crystal	symmetry	system	method	remark	result
monoclinic ZrO$_2$	P2$_1$/c, #14	Zr-site Sb ($\mathrm{Sb_{Zr}}$), charge state +1	r²SCAN	such values missed their lab check	O 1s BE shift vs. defect-free bulk in the initial-state approximation (single atom 3.6 Å from the defect centre, higher-valued of 2 environments at this distance) 0.21 eV
monoclinic HfO2	P21/c	Au on Hf's site, charge -3	r²SCAN	such values missed their lab check	initial-state O 1s core-level shift ΔE$_B$ with respect to the perfect crystal for the atom at 2.0 Å from the defect centre -0.30 eV; initial-state O 1s core-level shift ΔE$_B$ with respect to the perfect crystal for the atom at 2.2 Å from the defect centre -0.39 eV; initial-state O 1s core-level shift ΔE$_B$ with respect to the perfect crystal for the atom at 2.4 Å from the defect centre -1.12 eV; initial-state O 1s core-level shift ΔE$_B$ with respect to the perfect crystal for the atom at 2.5 Å from the defect centre -1.20 eV; initial-state O 1s core-level shift (CLS) in binding energy vs. pristine bulk, mean over 2 atoms 2.8 Å from the defect centre -1.19 eV; initial-state O 1s core-level shift ΔE$_B$ with respect to the perfect crystal for the atom at 2.9 Å from the defect centre -1.32 eV
InGaZnO$_4$	P2/m, #10	In-site Hf neighboring an In monovacancy ($\mathrm{Hf_{In}}$–$\mathrm{V_{In}}$), -2 charge state, on one indium site having 6 bonds to oxygen of 2.15–2.21 Å and another having 6 such bonds of 2.17–2.23 Å, gallium and zinc arranged in rows	r²SCAN	such values missed their lab check	initial-state O 1s core-level shift (CLS) in binding energy vs. pristine bulk, mean over 2 atoms 3.6 Å from the defect centre -0.51 eV; O 1s binding energy shift from the defect-free crystal in the initial-state approximation, for one atom 3.8 Å from the defect centre (lower value of 2 site types at this distance) -1.69 eV; O 1s BE shift vs. defect-free bulk in the initial-state approximation (single atom 3.8 Å from the defect centre, higher-valued of 2 environments at this distance) -1.46 eV
c-In$_2$O$_3$	-	O-site F neighboring an In monovacancy ($\mathrm{F_{O}}$–$\mathrm{V_{In}}$), charge state -2, at the In site with 6 O neighbors at 2.18 Å	r²SCAN	such values missed their lab check	initial-state O 1s core-level shift ΔE$_B$ with respect to the perfect crystal for the atom at 3.6 Å from the defect centre -1.63 eV
low quartz (SiO$_2$)	-	Si-site C neighboring Si-site Mg ($\mathrm{C_{Si}}$–$\mathrm{Mg_{Si}}$), charge state -2	r²SCAN	such values missed their lab check	initial-state O 1s core-level shift ΔE$_B$ with respect to the perfect crystal for the atom at 3.0 Å from the defect centre -3.89 eV; initial-state Si 2p core-level shift ΔE$_B$ with respect to the perfect crystal for the atom at 3.2 Å from the defect centre -1.32 eV; initial-state O 1s core-level shift ΔE$_B$ with respect to the perfect crystal for the atom at 3.3 Å from the defect centre -1.84 eV; initial-state Si 2p core-level shift ΔE$_B$ with respect to the perfect crystal for the atom at 3.5 Å from the defect centre -1.21 eV; initial-state Si 2p core-level shift ΔE$_B$ with respect to the perfect crystal for the atom at 3.6 Å from the defect centre -2.58 eV; initial-state Si 2p core-level shift ΔE$_B$ with respect to the perfect crystal for the atom at 3.8 Å from the defect centre -1.32 eV
HfZrO$_4$	Pc, #7	O-site F neighboring an O monovacancy ($\mathrm{F_{O}}$–$\mathrm{V_{O}}$), polar orthorhombic structure, (001) planes alternately occupied by hafnium and zirconium, +1 charge state, first oxygen site having 2 Hf neighbors at 2.12–2.24 Å and 2 Zr at 2.15–2.26 Å, the second having 2 Hf at 2.04–2.13 Å and 1 Zr at 2.17 Å	r²SCAN	such values missed their lab check	initial-state O 1s core-level shift ΔE$_B$ with respect to the perfect crystal for the atom at 3.7 Å from the defect centre 0.20 eV; initial-state O 1s core-level shift ΔE$_B$ with respect to the perfect crystal for the atom at 4.0 Å from the defect centre 0.25 eV; initial-state O 1s core-level shift ΔE$_B$ with respect to the perfect crystal for the atom at 4.1 Å from the defect centre 0.24 eV; initial-state O 1s core-level shift ΔE$_B$ with respect to the perfect crystal for the atom at 4.6 Å from the defect centre 0.30 eV; initial-state O 1s core-level shift ΔE$_B$ with respect to the perfect crystal for the atom at 5.8 Å from the defect centre 0.26 eV
α-Al$_2$O$_3$	R-3c, #167	O monovacancy ($\mathrm{V_{O}}$), charge state -2	r²SCAN	such values missed their lab check	initial-state O 1s core-level shift ΔE$_B$ with respect to the perfect crystal for the atom at 3.9 Å from the defect centre -1.68 eV